Relaxed structures from a DFT study of the Ga vacancy at the P core of the Lomer edge dislocation in GaP (F-43m)

They can include metastable forms and reference structures, such as a clean host or a free molecule. Learned potentials proposed many of the starting structures, and made any amorphous part.

The defect in the dipole's cell (Ga279P280, charge +3), relaxed in r2SCAN:
559
Lattice="19.1433 -19.3605 -1.9294 19.1434 19.3605 1.9258 0 0 15.4207" pbc="T T T"
Ga 19.063 -17.307 -0.002
P 17.223 -15.887 -0.005
P 21.113 -15.941 -0.006
Ga 19.636 -11.796 -0.007
Ga 23.482 -11.829 -0.005
Ga 15.881 -11.692 -0.004
Ga 12.107 -11.541 -0.002
P 25.482 -10.487 -0.004
P 17.794 -10.357 -0.009
P 21.575 -10.417 -0.006
P 14.039 -10.284 -0.005
P 10.202 -10.23 -0.001
Ga 8.279 -6.407 0.001
Ga 12.127 -6.41 -0.004
Ga 15.881 -6.321 -0.01
Ga 19.608 -6.235 -0.006
Ga 23.463 -6.231 -0.003
Ga 27.384 -6.157 -0.004
Ga 31.311 -6.155 -0.002
P 10.205 -5.157 0
P 6.442 -5.014 0.01
P 13.965 -5.018 -0.009
P 17.667 -4.849 -0.006
P 21.482 -4.841 -0.003
P 25.365 -4.798 -0.002
P 33.33 -4.793 -0.001
P 29.349 -4.69 -0.002
Ga 8.993 -1.191 0.006
Ga 11.423 -1.191 -0.002
Ga 5.309 -0.784 0.006
Ga 15.11 -0.785 -0.003
Ga 1.433 -0.714 0.005
Ga 18.99 -0.712 0.003
Ga 22.9 -0.661 0.012
Ga 35.82 -0.676 0.004
Ga 26.897 -0.584 -0.037
Ga 31.858 -0.579 -0.006
P 18.741 -18.657 1.926
Ga 21.364 -14.573 1.919
Ga 17.524 -14.531 1.918
P 19.496 -13.167 1.917
P 23.381 -13.231 1.92
P 15.767 -13.021 1.914
Ga 25.483 -9.051 1.923
Ga 10.201 -8.952 1.928
Ga 14.058 -8.988 1.92
Ga 17.822 -9.015 1.917
Ga 21.597 -9.022 1.92
P 8.264 -7.689 1.931
P 12.14 -7.693 1.925
P 15.937 -7.64 1.916
P 19.687 -7.608 1.92
P 23.528 -7.64 1.922
P 27.415 -7.597 1.924
Ga 10.206 -3.885 1.927
Ga 6.563 -3.709 1.939
Ga 13.85 -3.712 1.916
Ga 17.485 -3.489 1.92
Ga 21.321 -3.461 1.923
Ga 25.271 -3.387 1.924
Ga 33.442 -3.387 1.926
Ga 29.331 -3.247 1.925
P 8.447 -2.429 1.933
P 11.966 -2.431 1.925
P 4.9 -2.121 1.932
P 15.514 -2.125 1.923
P 19.31 -2.073 1.924
P 23.182 -2.045 1.924
P 35.527 -2.047 1.926
P 27.183 -1.942 1.924
P 31.522 -1.943 1.925
Ga 7.856 1.829 1.928
Ga 12.575 1.828 1.927
Ga 3.842 2.009 1.927
Ga 16.61 2.009 1.927
Ga 20.595 2.061 1.926
Ga 24.636 2.094 1.926
Ga 34.323 2.123 1.924
Ga 30.641 2.504 1.924
P 10.212 2.969 1.927
P 5.963 3.309 1.924
P 14.472 3.306 1.93
P 18.497 3.416 1.93
P 22.482 3.475 1.928
P 32.655 3.746 1.924
P 26.351 3.835 1.926
P 28.667 3.907 1.925
Ga 8.264 7.395 1.926
Ga 12.148 7.394 1.928
Ga 16.071 7.53 1.93
Ga 19.912 7.565 1.931
Ga 23.658 7.684 1.927
Ga 27.402 7.882 1.925
P 10.206 8.85 1.927
P 14.072 8.873 1.929
P 17.974 8.946 1.931
P 21.745 9.014 1.933
P 25.472 9.127 1.928
Ga 16.089 13.133 1.929
Ga 19.943 13.129 1.931
Ga 23.662 13.056 1.936
P 18.07 14.522 1.93
P 21.878 14.524 1.932
P 17.323 -15.884 3.85
P 21.154 -15.938 3.849
Ga 19.636 -11.797 3.844
Ga 23.482 -11.83 3.848
Ga 15.878 -11.696 3.842
Ga 12.089 -11.565 3.821
P 25.482 -10.487 3.849
P 17.792 -10.359 3.841
P 21.575 -10.417 3.846
P 14.026 -10.299 3.833
Ga 15.882 -6.322 3.843
Ga 19.608 -6.236 3.847
Ga 23.463 -6.232 3.848
P 13.966 -5.018 3.845
P 17.667 -4.85 3.847
P 21.482 -4.842 3.848
P 25.365 -4.798 3.848
Ga 11.423 -1.191 3.85
Ga 15.11 -0.785 3.847
Ga 18.989 -0.714 3.844
Ga 22.899 -0.663 3.837
Ga 35.82 -0.677 3.848
P 28.165 1.34 3.801
Ga 18.199 4.784 3.849
Ga 22.041 4.823 3.838
Ga 25.738 5.101 3.838
Ga 32.966 5.058 3.834
Ga 29.213 5.266 3.776
P 23.775 6.351 3.843
P 31.167 6.493 3.814
Ga 19.134 -17.314 3.853
P 10.206 -10.226 3.863
Ga 8.28 -6.407 3.859
Ga 12.128 -6.41 3.852
Ga 27.384 -6.157 3.852
Ga 31.31 -6.156 3.853
P 10.205 -5.157 3.855
P 6.442 -5.014 3.865
P 33.33 -4.793 3.852
P 29.349 -4.69 3.851
Ga 8.994 -1.191 3.86
Ga 5.309 -0.784 3.859
Ga 1.433 -0.714 3.855
Ga 26.895 -0.585 3.885
Ga 31.859 -0.58 3.856
P 7.414 0.507 3.855
P 13.005 0.505 3.856
P 3.489 0.661 3.854
P 16.933 0.658 3.856
P 20.831 0.702 3.857
P 24.757 0.756 3.876
P 33.987 0.766 3.855
P 30.361 1.247 3.889
Ga 10.208 4.442 3.852
Ga 6.14 4.698 3.851
Ga 14.277 4.696 3.853
P 8.24 5.944 3.853
P 12.176 5.943 3.854
P 16.178 6.127 3.855
P 20.063 6.19 3.852
P 27.417 6.658 3.887
Ga 10.205 10.299 3.854
Ga 14.068 10.309 3.855
Ga 17.951 10.341 3.857
Ga 21.722 10.354 3.86
Ga 25.471 10.405 3.86
P 16.021 11.725 3.856
P 23.594 11.746 3.864
P 12.138 11.765 3.855
P 19.858 11.758 3.858
Ga 18.241 15.898 3.857
Ga 22.069 15.88 3.859
P 20.247 17.295 3.856
P 18.758 -18.656 5.781
Ga 21.382 -14.57 5.776
Ga 17.558 -14.527 5.777
P 19.519 -13.16 5.774
P 23.392 -13.228 5.776
P 15.809 -13.008 5.776
Ga 25.482 -9.053 5.778
Ga 14.054 -8.999 5.765
Ga 17.821 -9.018 5.77
Ga 21.596 -9.024 5.774
Ga 10.209 -8.95 5.79
P 8.266 -7.692 5.787
P 12.145 -7.692 5.781
P 15.933 -7.647 5.766
P 19.686 -7.61 5.773
P 23.526 -7.641 5.775
P 27.414 -7.599 5.778
Ga 10.206 -3.885 5.781
Ga 6.562 -3.708 5.792
Ga 13.851 -3.711 5.769
Ga 17.483 -3.49 5.774
Ga 21.317 -3.459 5.772
Ga 25.247 -3.407 5.782
Ga 33.449 -3.393 5.78
Ga 29.344 -3.266 5.788
P 8.447 -2.43 5.786
P 11.967 -2.43 5.779
P 4.9 -2.119 5.786
P 15.513 -2.122 5.776
P 19.306 -2.07 5.774
P 23.177 -2.039 5.77
P 27.174 -1.982 5.792
P 31.524 -1.952 5.781
P 35.528 -2.044 5.778
Ga 7.864 1.829 5.782
Ga 12.55 1.827 5.781
Ga 3.87 2.006 5.782
Ga 16.543 2.003 5.781
Ga 20.42 2.045 5.781
Ga 24.218 2.111 5.776
Ga 34.48 2.099 5.777
Ga 27.692 2.484 5.764
Ga 30.955 2.557 5.76
P 10.207 2.97 5.781
P 5.978 3.31 5.779
P 14.435 3.308 5.784
P 18.4 3.421 5.784
P 22.226 3.48 5.781
P 25.79 3.773 5.773
P 32.901 3.757 5.774
P 29.298 4.1 5.766
Ga 8.264 7.394 5.78
Ga 12.147 7.394 5.78
Ga 16.071 7.529 5.781
Ga 19.914 7.563 5.78
Ga 23.664 7.674 5.776
Ga 27.409 7.894 5.819
P 10.206 8.851 5.78
P 14.071 8.873 5.781
P 17.974 8.945 5.782
P 21.749 9.008 5.782
P 25.472 9.125 5.794
Ga 16.088 13.132 5.783
Ga 19.942 13.129 5.785
Ga 23.661 13.057 5.792
P 18.07 14.522 5.784
P 21.877 14.525 5.787
Ga 19.144 -17.314 7.709
P 17.336 -15.882 7.706
P 21.162 -15.937 7.704
Ga 19.646 -11.793 7.703
Ga 23.486 -11.828 7.705
Ga 15.895 -11.688 7.706
Ga 12.128 -11.525 7.709
P 25.484 -10.487 7.706
P 17.806 -10.352 7.702
P 21.581 -10.414 7.703
P 14.057 -10.272 7.706
P 10.201 -10.245 7.709
Ga 8.28 -6.404 7.711
Ga 12.133 -6.407 7.706
Ga 15.876 -6.333 7.698
Ga 19.605 -6.238 7.701
Ga 23.455 -6.24 7.706
Ga 27.38 -6.165 7.708
Ga 31.315 -6.164 7.71
P 10.208 -5.157 7.709
P 6.442 -5.013 7.719
P 13.97 -5.015 7.699
P 17.661 -4.855 7.701
P 21.478 -4.841 7.701
P 25.356 -4.809 7.708
P 33.332 -4.796 7.708
P 29.35 -4.702 7.71
Ga 8.992 -1.194 7.715
Ga 11.42 -1.195 7.706
Ga 5.314 -0.785 7.715
Ga 15.097 -0.788 7.704
Ga 1.443 -0.718 7.712
Ga 18.966 -0.724 7.705
Ga 22.863 -0.686 7.704
Ga 35.837 -0.685 7.707
Ga 26.812 -0.616 7.708
Ga 31.883 -0.597 7.707
P 7.417 0.507 7.71
P 12.995 0.506 7.71
P 3.497 0.661 7.709
P 16.913 0.658 7.71
P 20.794 0.7 7.709
P 24.682 0.773 7.706
P 34.015 0.771 7.708
P 28.219 1.272 7.727
P 30.454 1.284 7.706
Ga 10.205 4.442 7.709
Ga 6.147 4.699 7.707
Ga 14.263 4.697 7.71
Ga 18.168 4.788 7.71
Ga 21.987 4.836 7.708
Ga 25.662 5.078 7.699
Ga 33.015 5.073 7.701
Ga 29.331 5.336 7.693
P 8.242 5.946 7.708
P 12.168 5.945 7.71
P 16.159 6.132 7.712
P 20.027 6.203 7.714
P 23.731 6.363 7.711
P 27.414 6.576 7.714
P 31.256 6.559 7.703
Ga 10.205 10.297 7.709
Ga 14.068 10.308 7.709
Ga 17.951 10.339 7.71
Ga 21.722 10.351 7.712
Ga 25.468 10.408 7.719
P 16.021 11.724 7.709
P 23.592 11.747 7.72
P 12.138 11.763 7.709
P 19.858 11.756 7.711
Ga 18.242 15.898 7.71
Ga 22.069 15.882 7.713
P 20.247 17.298 7.709
P 18.758 -18.656 9.636
Ga 21.382 -14.57 9.634
Ga 17.558 -14.526 9.636
P 19.52 -13.16 9.631
P 23.392 -13.228 9.632
P 15.808 -13.008 9.635
Ga 25.481 -9.055 9.635
Ga 14.055 -8.997 9.647
Ga 17.822 -9.016 9.633
Ga 21.594 -9.025 9.633
Ga 10.209 -8.95 9.628
P 8.266 -7.691 9.637
P 12.145 -7.691 9.632
P 15.934 -7.644 9.634
P 19.686 -7.607 9.633
P 23.523 -7.645 9.634
P 27.413 -7.603 9.635
Ga 10.205 -3.886 9.636
Ga 6.562 -3.709 9.648
Ga 13.848 -3.714 9.627
Ga 17.476 -3.495 9.629
Ga 21.305 -3.469 9.633
Ga 25.235 -3.41 9.634
Ga 33.453 -3.398 9.636
Ga 29.343 -3.267 9.635
P 8.446 -2.43 9.642
P 11.965 -2.431 9.635
P 4.901 -2.12 9.642
P 15.508 -2.124 9.633
P 19.297 -2.076 9.633
P 23.161 -2.05 9.634
P 27.156 -1.969 9.634
P 31.529 -1.952 9.635
P 35.533 -2.047 9.636
Ga 7.866 1.828 9.639
Ga 12.544 1.826 9.637
Ga 3.876 2.005 9.638
Ga 16.533 2.002 9.637
Ga 20.406 2.043 9.636
Ga 24.196 2.099 9.636
Ga 34.496 2.101 9.635
Ga 27.692 2.548 9.634
Ga 30.98 2.557 9.635
P 10.205 2.97 9.637
P 5.981 3.31 9.634
P 14.428 3.309 9.64
P 18.389 3.422 9.64
P 22.211 3.48 9.638
P 25.763 3.77 9.636
P 32.92 3.762 9.634
P 29.332 4.11 9.635
Ga 8.265 7.394 9.636
Ga 12.144 7.394 9.638
Ga 16.063 7.532 9.64
Ga 19.899 7.571 9.642
Ga 23.645 7.684 9.638
Ga 27.405 7.852 9.635
P 10.205 8.851 9.637
P 14.067 8.874 9.638
P 17.964 8.951 9.641
P 21.736 9.017 9.643
P 25.477 9.109 9.639
Ga 16.091 13.129 9.639
Ga 19.944 13.126 9.64
Ga 23.658 13.061 9.645
P 18.071 14.521 9.638
P 21.875 14.528 9.641
P 28.219 1.272 11.541
Ga 19.135 -17.313 11.564
P 17.324 -15.884 11.562
P 21.155 -15.938 11.56
Ga 19.635 -11.797 11.563
Ga 23.481 -11.83 11.563
Ga 15.878 -11.695 11.57
Ga 12.09 -11.565 11.597
P 25.481 -10.488 11.563
P 17.793 -10.358 11.561
P 21.574 -10.417 11.562
P 14.027 -10.298 11.578
P 10.206 -10.226 11.555
Ga 8.28 -6.406 11.565
Ga 12.128 -6.41 11.562
Ga 15.881 -6.321 11.557
Ga 19.606 -6.235 11.562
Ga 23.456 -6.239 11.561
Ga 27.38 -6.164 11.561
Ga 31.315 -6.163 11.562
P 10.205 -5.156 11.565
P 6.443 -5.014 11.575
P 13.966 -5.017 11.557
P 17.666 -4.847 11.561
P 21.48 -4.839 11.565
P 25.356 -4.808 11.561
P 33.332 -4.795 11.565
P 29.35 -4.701 11.56
Ga 8.992 -1.194 11.571
Ga 11.42 -1.195 11.562
Ga 5.314 -0.785 11.571
Ga 15.097 -0.788 11.561
Ga 1.443 -0.718 11.569
Ga 18.966 -0.724 11.562
Ga 22.864 -0.686 11.565
Ga 35.837 -0.685 11.565
Ga 26.812 -0.616 11.562
Ga 31.883 -0.596 11.563
P 7.417 0.507 11.565
P 12.995 0.506 11.566
P 3.497 0.661 11.564
P 16.914 0.658 11.566
P 20.794 0.7 11.563
P 24.682 0.773 11.565
P 34.015 0.771 11.561
P 30.454 1.285 11.564
Ga 10.206 4.442 11.566
Ga 6.147 4.699 11.564
Ga 14.263 4.697 11.568
Ga 18.168 4.788 11.569
Ga 21.987 4.836 11.568
Ga 25.662 5.078 11.571
Ga 33.015 5.073 11.567
Ga 29.33 5.336 11.577
P 8.242 5.946 11.565
P 12.168 5.945 11.566
P 16.159 6.132 11.569
P 20.027 6.203 11.57
P 23.731 6.363 11.566
P 27.414 6.576 11.558
P 31.256 6.559 11.566
Ga 10.205 10.295 11.566
Ga 14.07 10.305 11.568
Ga 17.951 10.339 11.571
Ga 21.722 10.352 11.575
Ga 25.468 10.408 11.557
P 16.022 11.723 11.568
P 23.592 11.748 11.57
P 12.14 11.759 11.566
P 19.858 11.758 11.572
Ga 18.246 15.895 11.567
Ga 22.071 15.88 11.57
P 20.249 17.296 11.566
P 18.742 -18.657 13.489
Ga 21.364 -14.572 13.491
Ga 17.524 -14.531 13.495
P 19.496 -13.167 13.489
P 23.382 -13.231 13.489
P 15.767 -13.021 13.497
Ga 25.482 -9.053 13.49
Ga 10.201 -8.952 13.49
Ga 14.058 -8.988 13.492
Ga 17.821 -9.015 13.486
Ga 21.596 -9.023 13.489
P 8.264 -7.688 13.493
P 12.14 -7.693 13.489
P 15.937 -7.64 13.485
P 19.686 -7.608 13.488
P 23.526 -7.641 13.491
P 27.414 -7.599 13.491
Ga 10.205 -3.885 13.493
Ga 6.562 -3.709 13.504
Ga 13.849 -3.712 13.484
Ga 17.484 -3.487 13.489
Ga 21.318 -3.458 13.495
Ga 25.248 -3.406 13.487
Ga 33.448 -3.392 13.492
Ga 29.344 -3.265 13.482
P 8.447 -2.43 13.499
P 11.965 -2.431 13.492
P 4.9 -2.12 13.498
P 15.512 -2.123 13.49
P 19.307 -2.067 13.494
P 23.178 -2.038 13.499
P 27.174 -1.982 13.477
P 31.524 -1.951 13.49
P 35.528 -2.043 13.495
Ga 7.864 1.828 13.494
Ga 12.549 1.826 13.493
Ga 3.87 2.006 13.494
Ga 16.543 2.003 13.493
Ga 20.42 2.045 13.49
Ga 24.218 2.111 13.496
Ga 34.481 2.1 13.492
Ga 27.693 2.484 13.504
Ga 30.956 2.557 13.51
P 10.207 2.97 13.494
P 5.978 3.31 13.49
P 14.435 3.308 13.496
P 18.4 3.421 13.497
P 22.225 3.479 13.496
P 25.79 3.772 13.498
P 32.902 3.757 13.494
P 29.298 4.1 13.505
Ga 8.264 7.394 13.494
Ga 12.148 7.393 13.496
Ga 16.072 7.528 13.499
Ga 19.914 7.563 13.504
Ga 23.665 7.674 13.5
Ga 27.409 7.894 13.452
P 10.206 8.849 13.494
P 14.072 8.872 13.497
P 17.975 8.945 13.5
P 21.75 9.009 13.504
P 25.472 9.126 13.483
Ga 16.09 13.131 13.495
Ga 19.943 13.129 13.498
Ga 23.661 13.058 13.5
P 18.07 14.523 13.497
P 21.877 14.526 13.497
P 7.414 0.507 15.42
P 13.005 0.505 15.421
P 3.489 0.66 15.419
P 16.933 0.658 15.42
P 20.831 0.703 15.417
P 24.758 0.757 15.396
P 33.987 0.767 15.414
P 30.361 1.248 15.381
Ga 10.208 4.442 15.423
Ga 6.14 4.698 15.42
Ga 14.278 4.695 15.425
Ga 18.2 4.784 15.431
Ga 22.041 4.823 15.438
Ga 25.739 5.1 15.433
Ga 32.966 5.058 15.435
P 8.24 5.944 15.421
P 12.176 5.942 15.423
P 16.179 6.126 15.427
P 20.064 6.19 15.432
P 23.776 6.35 15.434
P 27.417 6.658 15.384
Ga 10.205 10.298 15.421
Ga 14.069 10.308 15.422
Ga 17.952 10.341 15.425
Ga 21.722 10.354 15.427
Ga 25.471 10.406 15.416
P 16.022 11.725 15.423
P 23.595 11.746 15.426
P 12.138 11.763 15.422
P 19.858 11.759 15.425
Ga 18.242 15.9 15.425
Ga 22.069 15.881 15.426
P 20.247 17.297 15.423
P 28.165 1.342 15.468
Ga 29.214 5.267 15.494
P 31.168 6.494 15.454
